Calculated properties

| formula | space group | method | remark | magnetic moment [Bohr magnetons per atom] |
|---|---|---|---|---|
| Co3Ga2Sb2 | Immm | r2SCAN | the magnetic order is undecided | 0.25 |
| SrCa3O4 | Cmmm | r2SCAN | - | 0.00 |
| V3Ru4Si | R-3m | r2SCAN | - | 0.21 |
| CuGaGeS4 | I-4 | r2SCAN | - | 0.00 |
| ScAlSe3 | Ama2 | r²SCAN+rVV10 | - | 0.00 |
| MnTaO4 | P-1 | r²SCAN+U | - | 0.00 |
| Heusler Ni2FeSi | - | r2SCAN | - | 0.00 |
| La3CoCu | P-1 | r2SCAN | - | 0.00 |
| Cd2Ga2Se5 | P21 | r²SCAN+rVV10 | - | 0.00 |
| SiAsS | C2/m | r²SCAN+rVV10 | - | 0.00 |
| MnN | F-43m | r²SCAN+rVV10 | - | 0.00 |
| ordered Sn0.5Ge0.5Se | Pmc21 | rev-vdW-DF2 | - | 0.00 |